TiCl<sub>2</sub> adsorbate on (021)-oriented C49 TiSi<sub>2</sub> terminated by its Si plane (lattice constants a < c < b)
functional: rev-vdW-DF2
adsorbate net charge from Bader charge analysis: 0.22 e
ΔΦ upon adsorption (1 adsorbate per 1.36 nm²): 0.23 eV
highest-frequency harmonic mode of the adsorbate: 401 cm⁻¹

adsorbed HBr on a dried amorphous SiO<sub>2</sub> surface having strained, exposed Si atoms and 1.4 free OH groups per nm², adsorbed without dissociation, 0.69/nm²
functional: r²SCAN+rVV10
remark: one small patch, and a learned potential made the glass; the surface is metastable, as it has a lower form
Q<sub>Bader</sub>(adsorbate), net: -0.02 e
vacuum energy level shift on adsorption: 0.44 eV

Al(acac)(CH<sub>3</sub>)/Mo(110), acac: acetylacetonate
functional: rev-vdW-DF2
adsorbate net charge from Bader charge analysis: -0.87 e
ΔΦ upon adsorption (1 adsorbate per 1.12 nm²): -0.83 eV
highest-frequency harmonic mode of the adsorbate: 3070 cm⁻¹

Pt(CH<sub>2</sub>)/PtSi(011), Si-terminated, axes b < a < c
functional: rev-vdW-DF2
adsorbate net charge from Bader charge analysis: -1.00 e
ΔΦ upon adsorption (1 adsorbate per 1.58 nm²): -0.13 eV
highest-frequency harmonic mode of the adsorbate: 3017 cm⁻¹

CFC(O)O on Ir(111)
functional: rev-vdW-DF2
adsorbate net charge from Bader charge analysis: -0.75 e
ΔΦ upon adsorption (1 adsorbate per 1.03 nm²): 0.90 eV
highest-frequency harmonic mode of the adsorbate: 1692 cm⁻¹

RuCpEt(CO)2 adsorbed on bare Ru(0001), adsorbed without dissociation, 0.99/nm²
functional: r²SCAN+rVV10
remark: at best metastable, as a reacted form is lower in r2SCAN+rVV10
Q<sub>Bader</sub>(adsorbate), net: -0.93 e
adsorbate-induced work-function shift, Δφ: -1.17 eV

Rh(CH<sub>3</sub>NC(CH<sub>3</sub>)NCH<sub>2</sub>)(CO)<sub>2</sub> on Al/Rh-terminated RhAl(110)
functional: rev-vdW-DF2
remark: some starts fell apart, so it may be short-lived
adsorbate net charge from Bader charge analysis: -1.76 e
ΔΦ upon adsorption (1 adsorbate per 1.77 nm²): -0.49 eV
highest-frequency harmonic mode of the adsorbate: 3090 cm⁻¹

Sc(C2H4)Cp2 adsorbed on Al/Sc-terminated Al3Sc(111)
functional: rev-vdW-DF2
adsorbate net charge from Bader charge analysis: -0.60 e
ΔΦ upon adsorption (1 adsorbate per 2.03 nm²): -0.52 eV
highest-frequency harmonic mode of the adsorbate: 3152 cm⁻¹

Mo(N(CH3)2)3 adsorbed on Si-terminated tetragonal MoSi2(112) precovered with 15.7 Si per nm², lateral cell area: 1.65 nm²
functional: rev-vdW-DF2
remark: the surface itself rearranges; an adsorbed state may be short-lived; the search may have missed a lower arrangement of the layer; the layer is metastable
adsorbate net charge from Bader charge analysis: -1.61 e
ΔWF on adsorption: -1.20 eV
highest-frequency harmonic mode of the adsorbate: 3047 cm⁻¹

trisilylamine adsorbed on bare NiAl(110), adsorbed without dissociation, 1.08/nm²
functional: r²SCAN+rVV10
remark: at best metastable, as a reacted form is lower in r2SCAN+rVV10
Q<sub>Bader</sub>(adsorbate), net: -0.07 e
adsorbate-induced work-function shift, Δφ: -0.27 eV

HNMe2 adsorbed on hydroxylated monoclinic HfO2(-111), with 2.3 terminal OH and 2.3 bridging OH per nm², coverage 0.76 per nm², intact
functional: r²SCAN+rVV10
Q<sub>Bader</sub>(adsorbate), net: 0.06 e
vacuum energy level shift on adsorption: -0.43 eV

NH2 adsorbed on hydroxylated rutile SnO2(110), with 4.7 terminal OH and 4.7 bridging OH per nm², coverage 0.78 per nm², intact
functional: r²SCAN+rVV10
remark: at best metastable, as a reacted form is lower in r2SCAN+rVV10
Q<sub>Bader</sub>(adsorbate), net: 0.01 e
vacuum energy level shift on adsorption: -0.18 eV
modulus of the adsorbate's Hirshfeld-projected spin magnetic moment: 0.93 μB

octafluorocyclobutane adsorbed on 4H-SiC(0001), with one OH on each top Si atom, coverage 1.02 per nm², intact
functional: r²SCAN+rVV10
remark: an idealized termination
Q<sub>Bader</sub>(adsorbate), net: -0.01 e
vacuum energy level shift on adsorption: -0.04 eV

Ir(CH2CHCH) adsorbed on Al/Ir-terminated IrAl(110)
functional: rev-vdW-DF2
adsorbate net charge from Bader charge analysis: -0.94 e
ΔΦ upon adsorption (1 adsorbate per 1.02 nm²): -0.55 eV
highest-frequency harmonic mode of the adsorbate: 3101 cm⁻¹

Al(CH3)3 on Cl-capped Si(111) (one Cl per top Si), adsorbed without dissociation, 0.87/nm²
functional: r²SCAN+rVV10
remark: at best metastable, as a reacted form is lower in r2SCAN+rVV10
Q<sub>Bader</sub>(adsorbate), net: 0.01 e
vacuum energy level shift on adsorption: 0.07 eV

atomic Cu adsorbed on Al-terminated θ-CuAl2(001)
functional: rev-vdW-DF2
remark: the surface itself rearranges
adsorbate net charge from Bader charge analysis: -1.17 e
ΔΦ upon adsorption (1 adsorbate per 1.46 nm²): 0.07 eV
highest-frequency harmonic mode of the adsorbate: 201 cm⁻¹

Ru(dmbd)(CO)2 adsorbed on Ru/Si-terminated CsCl-type RuSi(110), dmbd: 2,3-dimethylbutadiene
functional: rev-vdW-DF2
adsorbate net charge from Bader charge analysis: -0.38 e
ΔΦ upon adsorption (1 adsorbate per 1.7 nm²): -0.54 eV
highest-frequency harmonic mode of the adsorbate: 3121 cm⁻¹

RhCl(PF3)/Rh(211) adsorption system
functional: rev-vdW-DF2
remark: some starts fell apart, so it may be short-lived
adsorbate net charge from Bader charge analysis: -0.31 e
ΔΦ upon adsorption (1 adsorbate per 1.07 nm²): 0.34 eV
highest-frequency harmonic mode of the adsorbate: 823 cm⁻¹

SiMe3(NHSiMe3) adsorbed on bare β-Mo2N(001), adsorbed without dissociation, 0.69/nm²
functional: r²SCAN+rVV10
remark: the surface is metastable, as it has a lower form; at best metastable, as a reacted form is lower in r2SCAN+rVV10
Q<sub>Bader</sub>(adsorbate), net: -0.12 e
adsorbate-induced work-function shift, Δφ: -0.94 eV

WF<sub>6</sub> on Ge(100)-(2×1) where every dimer carries one OH on one atom and one H on the other, the OH always on the same side of the row, adsorbed without dissociation, 0.78/nm²
functional: r²SCAN+rVV10
Q<sub>Bader</sub>(adsorbate), net: -0.27 e
vacuum energy level shift on adsorption: 0.72 eV

HexSH adsorbed on β-Si3N4(0001) with 6.0 NH2 and 6.0 NH per nm², adsorbed without dissociation, 0.67/nm²
functional: r²SCAN+rVV10
Q<sub>Bader</sub>(adsorbate), net: -0.01 e
vacuum energy level shift on adsorption: -0.10 eV

HF/Al(111), clean surface, adsorbed without dissociation, 0.91/nm²
functional: r²SCAN+rVV10
remark: some Bader basins are ill defined
Q<sub>Bader</sub>(adsorbate), net: -0.08 e

SiF<sub>2</sub>I adsorbed on the Si-terminated Mo<sub>3</sub>Si(110) surface
functional: rev-vdW-DF2
adsorbate net charge from Bader charge analysis: -0.34 e
ΔΦ upon adsorption (1 adsorbate per 1.35 nm²): 0.47 eV
highest-frequency harmonic mode of the adsorbate: 831 cm⁻¹

SiMe2(NMe2)2 adsorbed on TiN(111), with a full layer of O in the places of the next N, adsorbed without dissociation, 1.08/nm²
functional: r²SCAN+rVV10
remark: an idealized termination; a bond of the surface opens
Q<sub>Bader</sub>(adsorbate), net: 0.22 e
adsorbate-induced work-function shift, Δφ: -3.27 eV